{"compound": "Cd2Sn3O8", "space_group": "C2/m", "system": "at 3 GPa", "method": "vdW-DF2", "V/N [Å³/atom]": 14.9}